Calculated properties

## N/Ti-terminated TiN(100) with adsorbed TiBr3
rev-vdW-DF2 results
nearest-neighbour Ti_ads–N_surf distance: 1.94 Å
shortest bond between an Ti atom of the adsorbate and an Ti atom of the surface: 2.85 Å
nearest-neighbour Br_ads–Ti_surf distance: 2.74 Å
maximum Ti-Br bond length within the adsorbate: 2.49 Å